We ran r2SCAN+rVV10//rev-vdW-DF2 on atomic H adsorbed on Ir(111) precovered with 2.5 (MeCp) per nm² (surface cell area 1.61 nm²) (remark: the same calculation in rev-vdW-DF2 missed its lab check on clean surfaces; the clean surface's cell may differ in width) and found that its coverage-induced change in adsorption energy from the clean surface (positive if weaker) is 0.05 eV.
When Co(tmeda)Cl2 adsorbed on Co/Si-terminated CoSi(100) precovered with 16.6 Si per nm² (1.56 nm² cell, tmeda: tetramethylethylenediamine) is calculated with rev-vdW-DF2 (remark: this method missed its lab check on clean surfaces; the surface itself rearranges; the layer rearranges into a lower form than its reference; an adsorbed state may be short-lived; it binds differently on the clean surface), the coverage-induced change in adsorption energy from the clean surface (positive if weaker) is 0.92 eV.
When H2 adsorbed on Mo(110) with a precoverage of 1.8 CH2CHCH2 nm⁻² (surface cell area 1.12 nm²) is calculated with RPBE//rev-vdW-DF2 (remark: the same calculation in rev-vdW-DF2 missed its lab check on clean surfaces; it may split as it lands), the coverage-induced change in adsorption energy from the clean surface (positive if weaker) is 0.04 eV.
When RhCl(PF3)2 adsorbed on Rh(111) precovered with 5.7 NH per nm² (1.57 nm² cell) is calculated with rev-vdW-DF2 (remark: this method missed its lab check on clean surfaces; it may split as it lands), the coverage-induced change in adsorption energy from the clean surface (positive if weaker) is 0.22 eV.
When CH3CH2OH_ad on the ruthenium (0001) facet already bearing Cp ligands at a surface density of 1.9 nm⁻² (surface cell area 1.59 nm²) is calculated with r2SCAN+rVV10//rev-vdW-DF2 (remark: the same calculation in rev-vdW-DF2 missed its lab check on clean surfaces; the clean surface's cell may differ in width), the coverage-induced change in adsorption energy from the clean surface (positive if weaker) is 0.17 eV.
When Cu(acac)2 adsorbed on Al-terminated θ-CuAl2(001) precovered with 1.6 CH3CH(CH2)CH3 per nm² (1.83 nm² cell, acac: acetylacetonate) is calculated with RPBE//rev-vdW-DF2 (remark: the same calculation in rev-vdW-DF2 missed its lab check on clean surfaces; a bond is so stretched that an adsorbate may be little more than its pieces; the layer rearranges into a lower form than its reference; a pose with a barely broken bond is lower; an adsorbed state may be short-lived; it may split as it lands; it binds differently on the clean surface), the coverage-induced change in adsorption energy from the clean surface (positive if weaker) is 0.36 eV.
When the Al(CH3)3 adsorbate on the aluminum-terminated (100) face of RuAl already covered by 14.9 additional aluminum atoms per square nanometer (surface cell area 1.07 nm²) is calculated with rev-vdW-DF2 (remark: this method missed its lab check on clean surfaces; an adsorbed state may be short-lived; the layer is metastable; it binds differently on the clean surface), the coverage-induced change in adsorption energy from the clean surface (positive if weaker) is 0.90 eV.
We ran optB88-vdW//rev-vdW-DF2 on Ti(N(CH3)2)4 adsorbed on Si-terminated C54-TiSi2(111) precovered with 17.6 Ti per nm² (surface cell area 1.82 nm²) (remark: the same calculation in rev-vdW-DF2 missed its lab check on clean surfaces; the program warned about an electronic state; it binds differently on the clean surface) and found that its coverage-induced change in adsorption energy from the clean surface (positive if weaker) is -1.42 eV.
When a Si2H6 adsorbate on Si-terminated TaSi2(10-12) bearing 6.5 I atoms nm⁻² (surface cell area 1.53 nm²) is calculated with optB88-vdW//rev-vdW-DF2 (remark: the same calculation in rev-vdW-DF2 missed its lab check on clean surfaces; the surface itself rearranges; an adsorbed state may be short-lived; an adsorbate has partly split; it may split as it lands; the search may have missed a lower arrangement of the layer; it binds differently on the clean surface), the coverage-induced change in adsorption energy from the clean surface (positive if weaker) is 0.76 eV.
We ran rev-vdW-DF2 on Si2H6 on Ni/Si-terminated NiSi(111) in the presence of preadsorbed silicon (2.6 × 10¹⁴ atoms/cm²) (surface cell area 1.16 nm²) (remark: this method missed its lab check on clean surfaces; an adsorbed state may be short-lived; it binds differently on the clean surface) and found that its coverage-induced change in adsorption energy from the clean surface (positive if weaker) is 0.07 eV.
When adsorbed SiH2Cl on tetragonal MoSi2(112) (Si termination, 12.1 O/nm² preadsorbed) (surface cell area 1.24 nm²) is calculated with r2SCAN+rVV10//rev-vdW-DF2 (remark: the same calculation in rev-vdW-DF2 missed its lab check on clean surfaces; the surface itself rearranges; an adsorbed state may be short-lived; the layer has a lower arrangement that the search missed; may include a further rebuilding of the surface), the coverage-induced change in adsorption energy from the clean surface (positive if weaker) is 0.66 eV.